Computed values

r2SCAN+rVV10 gives a freestanding (111)-oriented cubic Fm-3m ZrO2 thin film with a thickness of 4 cation layers (clean slab with symmetry constraints) (remark: not checked against measurements; keeps its phase only while its symmetry is held) an average net cation charge from Bader analysis in cation layer 1 from the surface, mean of both surfaces of 2.69 e and an average net cation charge from Bader analysis in cation layer 2 from the surface, mean of both surfaces of 2.72 e.
r2SCAN+rVV10 gives a free-standing (101) slab of monoclinic (P21/c) HfO2 with 5 cation layers (pristine surface) (remark: not checked against measurements) an avg. cation Bader charge, cation layer no. 1 from higher-vacuum-level surface of 2.56 e, an avg. cation Bader charge, cation layer no. 2 from higher-vacuum-level surface of 2.63 e, an avg. cation Bader charge, cation layer no. 3 from higher-vacuum-level surface of 2.65 e, an avg. cation Bader charge, cation layer no. 4 from higher-vacuum-level surface of 2.64 e and an avg. cation Bader charge, cation layer no. 5 from higher-vacuum-level surface of 2.55 e.
r2SCAN+rVV10 predicts that a slab model of the tetragonal Hf0.5Zr0.5O2 (001) surface (P42/nmc, free-standing, 7 cation layers) (indices in the a, b, c = 3.6, 3.6, 5.2 Å setting, Hf/Zr alternating plane by plane, adsorbate-free) (remark: not checked against measurements) has an average net cation charge from Bader analysis in cation layer 1 from the surface, mean of both surfaces of 2.60 e, an average net cation charge from Bader analysis in cation layer 2 from the surface, mean of both surfaces of 2.66 e, an average net cation charge from Bader analysis in cation layer 3 from the surface, mean of both surfaces of 2.67 e and an average net cation charge from Bader analysis in cation layer 4 from the surface, mean of both surfaces of 2.67 e.